Calculated properties

Formula, Case, Theory, Remark, Result
WF6 + In(CH3)3 → W(CH3)F5 + In(CH3)2F (gas-phase ligand exchange), -, CCSD(T)//ωB97X-D3(BJ), not checked against measurements, ΔH_rxn at 298 K 51.8 kJ/mol
"Ir(100) surface carrying 0.9 adsorbed sulfur atoms per nm², with no termination before adsorption", "reaction H2S(g) → S(surface) + H2(g), cell area 1.18 nm²", RPBE//r2SCAN+rVV10, r2SCAN+rVV10 missed its lab check, "integral reaction energy at this coverage, averaged from zero coverage -2.25 eV"
freestanding (001)-oriented monoclinic HfO2 (P21/c) thin film with a thickness of 6 cation layers, "p(2×1), clean surfaces, 1 substitutional Al at Hf sites with 1 F at O sites per 53 Å² cell, dopants in the middle of the film", PBEsol on r2SCAN+rVV10 geometries, not checked against measurements, Al solution energy with corundum Al2O3 and HF as sources and monoclinic HfO2 and H2O as sinks 0.277 eV per Al; abs. change in face-to-face E_vac offset (doped vs. undoped) 0.01 eV
the aqueous cleavage of the Si-N bond of Si(OH)3-NHSiH3 (a cluster model of silicon nitride) by OH⁻, "6 further explicit waters, etchant at 1 mol/L, associative path", r2SCAN-D4/SMD//B3LYP-D4, "this method missed its lab check; in ωB97M-V/SMD it lies below a neighboring minimum, so is no barrier from that side", "TS3 free energy vs. free reactants (Si-N bond rupture, 25 °C) 11.9 kJ/mol"